Computed values

Task: estimate the r2SCAN+D3(BJ) result for a 2D slab of SbSe2 (C2/m) (4-layer-thick film).
Answer: ionization potential 4.94 eV

Q: What does r2SCAN give for AgYbGe (P-62m)?
A: The bulk modulus is 76 GPa.